crystal  symmetry  case  method  result
SrCa2Ru4Si4  I4mm  -  DFT-r2SCAN  magnetic moment 0.00 Bohr magnetons per atom
ScHfRu2 intermetallic  Fm-3m  (110)-oriented surface  DFT-r2SCAN  γ_surf 2.38 J m-2
ordered IrGa0.5Al0.5  Fm-3m  -  DFT-r2SCAN  incompressibility 251 GPa
molybdenum trioxide(10-10)  P63cm  -  DFT-r2SCAN  γ_surf 0.42 J m-2